Computed values

| Crystal | Space group | Case | Method | Remark | Effective phonon frequency ħΩ for charge state 0 in the 0/-1 configuration coordinate diagram [meV] | Franck–Condon energy EFC in final charge state -1, from the ground-state geometry of initial charge state 0 [eV] | Huang–Rhys S of the final charge state -1 after a vertical transition at the geometry of charge state 0 | Effective phonon frequency ħΩ for charge state -1 in the 0/-1 configuration coordinate diagram [meV] | PL FWHM (0 K, electron capture, initial charge 0) [eV] |
|---|---|---|---|---|---|---|---|---|---|
| monoclinic HfO2 | P2_1/c, #14 | In-for-Hf substitution (InHf), net magnetization 1 μB (q = 0), 0 μB (q = -1) | HSE06 hybrid DFT | the same atoms are lower as another defect; such values missed their lab check | 28 | 1.49 | 41 | 32 | 0.62 |